Q: What does r2SCAN+rVV10 give for the band of the O-H stretch of hydrogen-bonded OH bonded to Si (one mode per cell) at the reacting site before the step O-H* + (O)2MoCl3* → (O)3MoCl2* + HCl (earlier: MoCl5 binds at O-H and loses Cl as HCl, then the grafted group loses Cl as HCl to another O-H) on amorphous SiO2 with 4.1 OH per nm² (1.5 nm² cell) (remark: one small patch, and a learned potential made the glass; noisy force constants)?
A: The Cartesian force constant of the bonded pair projected onto the bond axis is 44.5 eV/Å².